{"formula": "N on O's site in amorphous InGaZnO4", "case": "at an O site originally bonded to Ga at 1.83 Å, Zn at 1.93 Å, Zn at 1.96 Å", "xc": "HISS", "remark": "a learned potential made the glass; not checked against measurements, and a related check on crystals missed; a single hole may be bound too weakly; one site in one model", "(0/-) thermodynamic transition level below the conduction band edge [eV]": 0.83, "(0/-) thermodynamic transition level above the valence band edge [eV]": 2.66}